Calculated properties

At the HSE06 ΔSCF on r2SCAN+rVV10 geometries level, an O atom (bonded to C, and to Hf of the surface; accepting an H bond from N) of intact adsorbed CO2 on aminated m-HfO₂(001) with 3.8 bridging NH₂/nm² and 3.8 bridging OH/nm² (coverage = 0.95/nm2) (remark: its lab check passed, but had no case like this; the surface is metastable, as it has a lower form; at best metastable, as a reacted form is lower) shows a BE(O 1s) relative to E_vac of the surface prior to adsorption (single-line experimental calibration) of 535.85 eV and an O 1s core-level shift with respect to the substrate line of 1.15 eV.